First-principles data

formula  space group  case  method  density of states within about 0.4 eV of the Fermi energy [states/eV per atom]
Ca2RhPdN  P4/mmm  C substituting for N, 1 in 6  PBEsol  0.439